DFT results

EAM (force field) gives intermetallic TiPt₂Al in P4/mmm, No. 123 (remark: doubtful: it relaxed to a cell whose proportions differ from the given one's by over 8%) a G_Hill of 46.55 GPa, a Young's modulus E in the Hill approximation of 128.6 GPa, an elastic stiffness constant C11 of 256.8 GPa, an elastic stiffness constant C12 of 128.8 GPa, an elastic stiffness constant C13 of 159.6 GPa and an elastic stiffness constant C33 of 214.6 GPa.
HSE06 gives Ti₄MoGeSi₂ in Imm2, No. 44 a near-Fermi-level density of states (DOS, window half-width ≈ 0.4 eV) of 0.452 states/eV per atom.
PET-OMAD-S (machine-learned potential) predicts that In4AlPSb4 in R3m (remark: without LO-TO splitting) has a highest Γ-point phonon frequency of 404 cm-1.
PET-OMat-S (machine-learned potential) gives intermetallic Nb₅Re₂ in R3̄m, No. 166 a min. optical phonon freq. at Γ (imag. as negative) of 131.1 cm-1.
r2SCAN gives SnB₂ZrO₆ in R3̄, No. 148 (lattice fixed to that of SnB₂TiO₆) a mean NN distance of 1.538 angstrom and a mean bond length between the Zr site and its 6 nearest neighbours of 2.060 angstrom.
PBEsol gives the strontium zirconium titanium oxide SrZrTi₂O₇ in C2, No. 5 an electron band mass of 1.99 m0.
PBEsol gives intermetallic Au₃Al in I4/mcm, No. 140 a theoretical density of 15.52 g/cm^3, a mean NN distance of 2.651 angstrom, a lattice constant a of 5.507 angstrom, a c-axis lattice parameter of 8.717 angstrom and a mean bond length between the Au site and its 12 nearest neighbours of 2.889 angstrom.
PET-OMat-S (machine-learned potential) predicts that intermetallic TiRu₂RhAl₂ in P4mm, No. 99 has a G_Hill of 99.91 GPa, a Young's modulus E in the Hill approximation of 255.8 GPa, an elastic stiffness constant C11 of 334.2 GPa, an elastic stiffness constant C12 of 129.1 GPa, an elastic stiffness constant C13 of 117.6 GPa and an elastic stiffness constant C33 of 349.1 GPa.
PBEsol+DMFT gives Co9Se8 in Fm-3m a computed band gap of 0.0 eV.
optB88-vdW gives RbKSrCr₂O₈ in R3m, No. 160 (+4.5% equibiaxial strain in (0001), other strain components zero) a computed lowest direct bandgap of 2.992 eV.
SevenNet-l3i5 (machine-learned potential) gives intermetallic Fe₂Al₃Sn in Fd3̄m, No. 227 a G_Hill of 44.23 GPa, a Young's modulus E in the Hill approximation of 116.2 GPa, an elastic stiffness constant C11 of 179.2 GPa, an elastic stiffness constant C12 of 65.99 GPa, an elastic stiffness constant C44 of 37.47 GPa and an isotropic Poisson ratio (VRH) of 0.313.
rVV10 gives the tantalum rhenium telluride Ta₄ReTe₁₀ in Cm, No. 8 ((001) in-plane biaxial strain of +1%) a computed band gap of 0.0 eV.